First-principles data

When Ti3Pd5 (P4/mmm) (-1.2% uniaxial strain along [100]) is calculated with DFT-PBEsol, the average DOS within approximately ±0.2 eV of the Fermi level is 0.680 states/eV per atom, the E(ε) − E(0) is 0.366 meV per atom and the uniaxial stress (tension positive) is -0.515 GPa. When cubic AlPt₃ (+1.6% isotropic strain within the (110) plane) is calculated with DFT (LDA), the average DOS within approximately ±0.2 eV of the Fermi level is 0.690 states/eV per atom, the mean carrier speed at the Fermi energy is 3.786 10⁵ m/s, the E(ε) − E(0) is 10.52 meV per atom and the ⟨σ_∥⟩ (tension positive) is 7.051 GPa. When ordered W₂.₅Mo₀.₅Ni (#115) is calculated with DFT-r2SCAN, the average DOS within approximately ±0.2 eV of the Fermi level is 1.018 states/eV per atom. We ran DFT-PBEsol on NaCu2AsSe4 (P-42m) and found that its average DOS within approximately ±0.2 eV of the Fermi level is 0.341 states/eV per atom.